Task: estimate the r2SCAN result for RuVNb6 [#139].
Answer: average Bader volume per Nb atom 16.8 Å3, average Bader volume per V atom 12.8 Å3 and average Bader volume per Ru atom 20.9 Å3

Q: What does r2SCAN give for Ca2Sr9Ba4 [#2]?
A: The Sr–Ca nearest-neighbor distance is 4.00 Å, the Ba–Ca nearest-neighbor distance is 4.09 Å, the nearest-neighbour spacing d(Sr–Sr) is 4.09 Å, the Ba–Sr nearest-neighbor distance is 4.12 Å and the nearest-neighbour spacing d(Ba–Ba) is 4.20 Å.